Simulation summary

Task: estimate the PBE result for substitutional niobium on the titanium site in hafnium titanate [I-4m2] (substitution level 1/5) (remark: doubtful).
Answer: total spin magnetic moment of the cell 0.111 μ_B and highest spin magnetic moment among all atomic sites 0.030 μ_B

Task: estimate the PBEsol result for the (11-20) surface of Ga4P2AsSb [R3m] (8.0 Å film).
Answer: γ_surf 0.61 J m-2

Task: estimate the PBE result for Sn4As3 [R-3m].
Answer: mean density of states in a window of roughly ±0.4 eV centred on EF 0.350 states/eV per atom

Task: estimate the LDA result for substitutional antimony on the tellurium site in Mo2Se3Te [P-3m1] (substitution level 1/6) (remark: doubtful).
Answer: total spin magnetic moment of the cell 0.341 μ_B and highest spin magnetic moment among all atomic sites 0.044 μ_B